First-principles data

crystal  space group  case  method  remark  result
SrCuSb  P63/mmc, No. 194  -  HISS+SOC  -  volume per atom 26.2 Å3/atom
Li2CdSiS2Se2  C2  -  HSE06  -  calculated bandgap energy 3.19 eV
CrMoB4  P6/mmm, No. 191  -  r2SCAN  -  magnetic moment per atom 0.37 μB/atom
CuCoSnSe4  Imma  +1% biaxial strain in the (001) plane  HSE06  -  volume per atom 21.1 Å3/atom
MnCo2Pd  P3m1, No. 156  -  HSEsol  -  density of states within about 0.2 eV of the Fermi energy 0.285 states/eV per atom; electron spin polarization in an energy window around EF -18.32 %; maximum local spin moment 3.960 μB
HfPdCuIn  F-43m, No. 216  -  LDA  -  density of states within about 0.2 eV of the Fermi energy 0.359 states/eV per atom; mean magnitude of the group velocity on the Fermi surface 5.358 10⁵ m/s
Co4VGe  Pmc21, No. 26  -  r2SCAN  doubtful  density of states within about 0.4 eV of the Fermi energy 0.670 states/eV per atom; electron spin polarization in an energy window around EF -28.75 %
Pt2Ni2GeSi  P4mm, No. 99  -  r2SCAN  -  elastic stiffness coefficient c33 367.7 GPa; elastic stiffness coefficient c44 53.31 GPa; VRH Poisson's ratio 0.366; longitudinal wave velocity of the polycrystalline aggregate 4.823 km s⁻¹; shear sound speed (polycrystalline) 2.219 km s⁻¹; ΘD (elastic) 315.7 K
Cd4Pb3S6Se  R3m, No. 160  -  r2SCAN  -  formation energy from the elements -0.63 eV/atom
Ca3C  Cmme, No. 67  -  r2SCAN  -  volume per atom 28.8 Å3/atom
wurtzite-stannite MgCu2SiS4  -  +1.5% biaxial strain in the (100) plane  r2SCAN  -  electron effective mass 0.26 m_e
In3AlP3As  Cm, No. 8  -  PBEsol  -  electron effective mass 0.07 m_e